Calculated properties

Within DD-RSH-CAM, Ru at the Hf position (Ru$_{\mathrm{Hf}}$) in ferroelectric orthorhombic HfO$_2$ (remark: less sure for a partly filled d or f shell) is found to have a (+/0) CTL above the VBM of 2.44 eV, a donor ionization energy (+/0) of 4.66 eV, an acceptor ionization energy (0/-) of 3.25 eV, a (0/-) CTL below the CBM of 3.85 eV, a (-/2-) CTL above the VBM of 4.67 eV and a (-/2-) CTL below the CBM of 2.43 eV.
Cu on W's site in free-standing monolayer 2H-WS2 was studied in HSE06 (remark: such values missed their lab check), where its (+/0) CTL above the VBM equals 0.37 eV, its donor ionization energy (+/0) equals 1.99 eV, its (+1/0) transition level referenced to vacuum equals -5.75 eV, its acceptor ionization energy (0/-) equals 1.35 eV, its (0/-) CTL below the CBM equals 1.02 eV and its (0/-1) transition level referenced to vacuum equals -4.77 eV.
O on Se's site in free-standing monolayer 1T-PtSe2 was studied in r²SCAN+rVV10 with spin–orbit coupling (remark: such values missed their lab check), where its acceptor ionization energy (0/-) equals 1.65 eV, its (0/-) CTL below the CBM equals -0.25 eV and its (0/-1) transition level referenced to vacuum equals -4.10 eV.
Within G0W0 from r²SCAN + r²SCAN relaxation energies, Sb on Y's site in cubic Y2O3 [Ia-3] (on the 8a site with 6 O neighbours at a mean 2.28 Å) (remark: the host's gap may be too narrow; not converged with the cell's size; not checked against measurements) is found to have a (2+/0) CTL above the VBM of 3.42 eV and a (0/2-) CTL above the VBM of 4.91 eV.
Within HSE06, Be at the Sn position (Be$_{\mathrm{Sn}}$) in tetragonal rutile SnO$_2$ (remark: the host's gap may be too narrow) is found to have a (2+/+) CTL above the VBM of 1.14 eV, a (2+/+) CTL below the CBM of 1.72 eV, a (-/2-) CTL above the VBM of 1.60 eV and a (-/2-) CTL below the CBM of 1.27 eV.
Within HSE06, B at the Ga position (B$_{\mathrm{Ga}}$) in wurtzite GaN (minimum-energy configuration at every charge state) (remark: not checked against measurements) is found to have a (+/0) CTL above the VBM of 0.03 eV, a pressure coefficient of the (+1/0) transition level relative to the valence band maximum of -44 meV/GPa and a pressure coefficient of the (+1/0) transition level relative to the conduction band, as depth below the CBM of 82 meV/GPa.
Within rev-vdW-DF2, Al adatom on freestanding monolayer 1T-ZrSe$_2$ (remark: such values missed their lab check) is found to have a (2+/+) CTL above the VBM of -0.28 eV, a (2+/+) CTL below the CBM of 0.73 eV and a (+2/+1) transition level referenced to vacuum of -6.04 eV.
Within r2SCAN, a Zn antisite on the In site (Zn$_{\mathrm{In}}$) in InGaZnO$_4$ [P2/m] (ordered cation arrangement, most stable geometry at each charge q) (remark: its two charges lie on unlike sites or axes; not checked against measurements) is found to have an acceptor ionization energy (0/-) of 0.19 eV, a pressure coefficient of the (0/-1) transition level relative to the valence band maximum of 1 meV/GPa and a pressure coefficient of the (0/-1) transition level relative to the conduction band, as depth below the CBM of 18 meV/GPa.
Within DD-RSH-CAM + a hydrogenic model with r²SCAN's band mass, Zn on Al's site in luzonite Ga3AlAs4 [P-43m] (an ordered alloy) (remark: this method missed its lab check) is found to have an acceptor ionization energy (0/-) of 0.04 eV and a (0/-) CTL below the CBM of 1.84 eV.
Within HSE06 + a hydrogenic model with r²SCAN's band mass, an Al interstitial defect (Al$_{\mathrm{i}}$) in rhombohedral Bi$_2$Te$_3$ (remark: a lower state may be missing; spin-orbit coupling matters here, and is left out; this method missed its lab check) is found to have a (+/0) CTL above the VBM of 0.83 eV and a donor ionization energy (+/0) of 0.00 eV.
Within r²SCAN with HSE06 band edges, S on O's site in WO3 [P21/c] (on the 4e site with 2 W neighbours at a mean 1.97 Å) (remark: a lower state may be missing; the host's gap is unsure) is found to have a (4+/0) CTL above the VBM of 2.23 eV and a (4+/0) CTL below the CBM of 0.88 eV.
An As interstitial defect (As$_{\mathrm{i}}$) in diamond-cubic Ge [Fd$\bar{3}$m] was studied in r²SCAN with HSE06 band edges (remark: an unsure finite-size correction; a lower state may be missing; spin-orbit coupling matters here, and is left out; a charge may not be stable; this method missed its lab check), where its (+/0) CTL above the VBM equals 0.36 eV, its donor ionization energy (+/0) equals 0.40 eV, its acceptor ionization energy (0/-) equals 0.38 eV and its (0/-) CTL below the CBM equals 0.38 eV.